Computed values

When a freestanding (010)-oriented antipolar Pbca Hf₀.₅Zr₀.₅O₂ thin film with a thickness of 5 cation layers (indexed with a = 10.0 Å, b = 5.2 Å, c = 5.1 Å, alternating Hf/Zr layers, no adsorbates) is calculated with r2SCAN+rVV10 (remark: not checked against measurements), the average bond length of 2-fold coordinated O at the surface with the higher vacuum level is 1.96 Å, the average Bader charge of O bonded to 2 cations at the surface with the higher vacuum level is -1.21 e, the average bond length of 3-fold coordinated O at the surface with the higher vacuum level is 2.09 Å, the average Bader charge of O bonded to 3 cations at the surface with the higher vacuum level is -1.33 e, the average bond length of 4-fold coordinated O at the surface with the higher vacuum level is 2.26 Å and the average Bader charge of O bonded to 4 cations at the surface with the higher vacuum level is -1.38 e.